DFT results

- In2O3 (Ia-3) with Cl on 4.17% of the O sites (1.9×10²¹ cm⁻³), periodic array of neutral dopants, at the undoped r2SCAN lattice, no spin-orbit coupling: HSE06 on r2SCAN geometries (remark: not checked against measurements) no. of mobile electrons per dopant atom 1, calculated host Eg without dopants 2.587 eV
- nitrogen-doped 4H-SiC (P6_3mc) with [N_C] = 3.8×10²⁰ cm⁻³ (0.781% of that sublattice), periodic neutral impurity centers of 3m symmetry, hexagonal site with a first shell of 4 Si, pristine r2SCAN lattice vectors, non-SOC calculation: LAK on r2SCAN geometries (remark: not checked against measurements; another form is close in energy, and other methods may prefer it) no. of mobile electrons per dopant atom 1
- Si (Fd-3m) doped with 1.85 at.% substitutional Te (9.2×10²⁰ cm⁻³), non-SOC calculation, ordered array of neutral impurities, host at its undoped r2SCAN lattice constants: HSE06 on r2SCAN geometries (remark: not checked against measurements) no. of mobile electrons per dopant atom 2, calculated host Eg without dopants 1.149 eV
- InGaZnO4:Ti (R3m, 25% substitution on the Ga site, [Ti] = 3.1×10²¹ cm⁻³), Ga/Zn layer-ordered crystal, periodic neutral dopants, pristine r2SCAN cell, no SOC: TASK on r2SCAN geometries (remark: not checked against measurements; one dopant per cell can't show mixed charge states; dopant states pin the Fermi level, so the carrier count is an estimate) no. of mobile electrons per dopant atom 0.39
- cubic In2O3 (Ia-3) doped with 1.9×10²¹ cm⁻³ Mo (6.25% of the In sites), periodic supercell, dopant charge state q = 0, site next to 6 O, undoped r2SCAN cell parameters, site point group -3, SOC not included: r²SCAN (remark: not checked against measurements; another form is close in energy, and other methods may prefer it; one dopant per cell can't show mixed charge states; dopant states pin the Fermi level, so the carrier count is an estimate) no. of mobile electrons per dopant atom 0.11
- F-43m InAs containing 5.6×10²⁰ cm⁻³ of Si_In defects (3.12% of In sites), periodic impurity array (q = 0), undoped r2SCAN+rVV10 latt. params., w/o SOC: r²SCAN (remark: not checked against measurements) no. of mobile electrons per dopant atom 1
- 1.3×10²¹ cm⁻³ P-doped SiC (polytype 4H, P63mc, C-site dopant fraction 2.78%), periodic neutral impurity centers of 3m symmetry, hexagonal site with a first shell of 4 Si, pristine r2SCAN lattice vectors, non-SOC calculation: LAK on r2SCAN geometries (remark: not checked against measurements; another form is close in energy, and other methods may prefer it) no. of mobile electrons per dopant atom 1
- β-phase Ga2O3 (C2/m) at a doping level of 3.2×10²¹ cm⁻³ (Ta substituting for 8.33% of the Ga atoms), charge-neutral periodic doping, site bonded to 6 oxygen atoms, cell fixed to the undoped r2SCAN lattice, no spin-orbit interaction: LAK on r2SCAN geometries (remark: not checked against measurements; one dopant per cell can't show mixed charge states; dopant states pin the Fermi level, so the carrier count is an estimate) no. of mobile electrons per dopant atom 0.62
- Ge (Fd-3m) doped with 0.781 at.% substitutional P (3.4×10²⁰ cm⁻³), regularly spaced neutral dopants, constrained to the pristine r2SCAN cell, no SO coupling, CBM assigned to the L point: LAK on r2SCAN geometries (remark: not checked against measurements) no. of mobile electrons per dopant atom 1
- F-43m InAs containing 6.6×10²⁰ cm⁻³ of Te_As defects (3.7% of As sites), periodic impurity array (q = 0), undoped r2SCAN+rVV10 latt. params., w/o SOC: TASK on r2SCAN geometries (remark: not checked against measurements) no. of mobile electrons per dopant atom 1
- P-doped SnO2 (P42/mnm, 6.25% of Sn sites substituted, 1.7×10²¹ cm⁻³), non-SOC calculation, ordered array of neutral impurities, host at its undoped r2SCAN lattice constants: TASK on r2SCAN geometries (remark: not checked against measurements) no. of mobile electrons per dopant atom 1
- ZnO (P63mc) with Ga on 6.25% of the Zn sites (2.6×10²¹ cm⁻³), periodic array of neutral dopants, at the undoped r2SCAN lattice, no spin-orbit coupling: TASK on r2SCAN geometries (remark: not checked against measurements) no. of mobile electrons per dopant atom 1
- 3C-SiC (F-43m) with Te on 0.926% of the C sites (4.5×10²⁰ cm⁻³), periodic array of neutral dopants, at the undoped r2SCAN lattice, no spin-orbit coupling: r²SCAN (remark: not checked against measurements) no. of mobile electrons per dopant atom 2
- Si3Ge:Sb (P-4m2, 4.17% of Si sites, [Sb] = 1.5×10²¹ cm⁻³), ordered alloy, periodic array of neutral dopants, site beside 2 Si and 2 Ge, at the undoped r2SCAN lattice, site symmetry mm2, no spin-orbit coupling: r²SCAN (remark: not checked against measurements; another form is close in energy, and other methods may prefer it) no. of mobile electrons per dopant atom 1
- SnO2 (P42/mnm) with H on 1.56% of the O sites (8.6×10²⁰ cm⁻³), periodic array of neutral dopants, at the undoped r2SCAN lattice, no spin-orbit coupling: TASK on r2SCAN geometries (remark: not checked against measurements) no. of mobile electrons per dopant atom 1
- F-43m InAs containing 6.6×10²⁰ cm⁻³ of Si_In defects (3.7% of In sites), periodic impurity array (q = 0), undoped r2SCAN+rVV10 latt. params., w/o SOC: LAK on r2SCAN geometries (remark: not checked against measurements) no. of mobile electrons per dopant atom 1
- heavily fluorine-doped ZnO (P63mc, 6.25% of the oxygen replaced, 2.6×10²¹ dopant atoms/cm³), non-SOC calculation, ordered array of neutral impurities, host at its undoped r2SCAN lattice constants: HSE06 on r2SCAN geometries (remark: not checked against measurements) no. of mobile electrons per dopant atom 1, calculated host Eg without dopants 2.514 eV
- Si3Ge:Bi (P-4m2, 4.17% of Si sites, [Bi] = 1.5×10²¹ cm⁻³), ordered alloy, periodic array of neutral dopants, site beside 2 Si and 2 Ge, at the undoped r2SCAN lattice, site symmetry mm2, no spin-orbit coupling: LAK on r2SCAN geometries (remark: not checked against measurements; another form is close in energy, and other methods may prefer it) no. of mobile electrons per dopant atom 1
- F-43m 3C-SiC with As impurities filling 3.7% of the Si sites (N_As = 1.8×10²¹ cm⁻³), non-SOC calculation, ordered array of neutral impurities, host at its undoped r2SCAN lattice constants: HSE06 on r2SCAN geometries (remark: not checked against measurements) no. of mobile electrons per dopant atom 1, calculated host Eg without dopants 2.224 eV
- Bi-substituted SiGe (F-43m, Ge-site dopant fraction 6.25%, dopant concentration 1.5×10²¹ cm⁻³), non-SOC calculation, ordered alloy host at its undoped r2SCAN lattice constants, periodic neutral impurity array: HSE06 on r2SCAN geometries (remark: not checked against measurements) no. of mobile electrons per dopant atom 1, calculated host Eg without dopants 1.091 eV
- InGaZnO4 (R3m) with Hf on 4% of the Ga sites (4.9×10²⁰ cm⁻³), crystal with Ga and Zn in separate layers, periodic array of neutral dopants, at the undoped r2SCAN lattice, no spin-orbit coupling: LAK on r2SCAN geometries (remark: not checked against measurements) no. of mobile electrons per dopant atom 1
- β-phase Ga2O3 (C2/m) at a doping level of 1.6×10²¹ cm⁻³ (Ge substituting for 4.17% of the Ga atoms), uncharged dopants in a regular array, each next to 4 oxygen atoms, r2SCAN lattice as before doping, mirror-only site symmetry, SOC ignored: r²SCAN (remark: not checked against measurements; another form is close in energy, and other methods may prefer it) no. of mobile electrons per dopant atom 1
- InGaZnO4 (R3m) with Hf on 25% of the Zn sites (3.1×10²¹ cm⁻³), crystal with Ga and Zn in separate layers, periodic array of neutral dopants, at the undoped r2SCAN lattice, no spin-orbit coupling: TASK on r2SCAN geometries (remark: not checked against measurements) no. of mobile electrons per dopant atom 2
- heavily germanium-doped GaN (P63mc, 6.25% of the gallium replaced, 2.7×10²¹ dopant atoms/cm³), non-SOC calculation, ordered array of neutral impurities, host at its undoped r2SCAN lattice constants: HSE06 on r2SCAN geometries (remark: not checked against measurements) no. of mobile electrons per dopant atom 1, calculated host Eg without dopants 3.199 eV
- ZnO (space group P63mc) with 2.08% Hf occupancy of the Zn sites (8.8×10²⁰ Hf atoms per cm³), non-SOC calculation, ordered array of neutral impurities, host at its undoped r2SCAN lattice constants: TASK on r2SCAN geometries (remark: not checked against measurements) no. of mobile electrons per dopant atom 2
- GaN (P63mc) with O on 2.08% of the N sites (9.2×10²⁰ cm⁻³), periodic array of neutral dopants, at the undoped r2SCAN lattice, no spin-orbit coupling: HSE06 on r2SCAN geometries (remark: not checked against measurements) no. of mobile electrons per dopant atom 1, calculated host Eg without dopants 3.197 eV
- ZnO (P63mc) with Hf on 6.25% of the Zn sites (2.6×10²¹ cm⁻³), periodic array of neutral dopants, at the undoped r2SCAN lattice, no spin-orbit coupling: HSE06 on r2SCAN geometries (remark: not checked against measurements) no. of mobile electrons per dopant atom 2, calculated host Eg without dopants 2.514 eV
- heavily niobium-doped ZnO (P63mc, 2.78% of the zinc replaced, 1.2×10²¹ dopant atoms/cm³), periodic array of neutral dopants, at the undoped r2SCAN lattice, site symmetry m, no spin-orbit coupling: TASK on r2SCAN geometries (remark: not checked against measurements; another form is close in energy, and other methods may prefer it; one dopant per cell can't show mixed charge states) no. of mobile electrons per dopant atom 1
- 3C-SiC (F-43m) with Bi on 3.7% of the Si sites (1.8×10²¹ cm⁻³), periodic array of neutral dopants, at the undoped r2SCAN lattice, no spin-orbit coupling: TASK on r2SCAN geometries (remark: not checked against measurements) no. of mobile electrons per dopant atom 1
- GaN (P63mc) with Si on 6.25% of the Ga sites (2.7×10²¹ cm⁻³), periodic array of neutral dopants, at the undoped r2SCAN lattice, no spin-orbit coupling: r²SCAN (remark: not checked against measurements) no. of mobile electrons per dopant atom 1
- InGaZnO4:Ge (R3m, 25% substitution on the Zn site, [Ge] = 3.1×10²¹ cm⁻³), Ga/Zn layer-ordered crystal, periodic neutral dopants, pristine r2SCAN cell, no SOC: HSE06 on r2SCAN geometries (remark: not checked against measurements) no. of mobile electrons per dopant atom 2, calculated host Eg without dopants 2.996 eV
- F-43m GaAs containing 6.9×10²⁰ cm⁻³ of Si_Ga defects (3.12% of Ga sites), non-SOC calculation, ordered array of neutral impurities, host at its undoped r2SCAN lattice constants: TASK on r2SCAN geometries (remark: not checked against measurements) no. of mobile electrons per dopant atom 1